Computed values

Formula & System & Functional & Remark & Result \\
\hline
a rearranged form of bare β-Ga2O3(010), after adsorbing 10.2 HF per nm² & 1.37 nm² cell & r2SCAN+rVV10 & a rebuilt layer, which a real surface needn't reach; from a provisional projection & mean ICOHP of the intact O–Ga back bonds before modification, for surface O bonded to 1 H of the added atoms -5.68 eV; back-bond strength as mean ICOHP after modification, intact O–Ga bonds of surface O bonded to 1 added H -5.28 eV \\
GaN(0001), with OH on three in four of the top Ga atoms and H2O on the rest, after adsorbing 7.6 HF per nm² & 1.05 nm² cell & r2SCAN+rVV10 & a rebuilt layer, which a real surface needn't reach; from a provisional projection; the polar slab has an unscreened field; the starting surface has a lower form & mean ICOHP of the intact N–Ga back bonds before modification, for surface N bonded to 1 H of the added atoms -5.69 eV; back-bond strength as mean ICOHP after modification, intact N–Ga bonds of surface N bonded to 1 added H -5.56 eV \\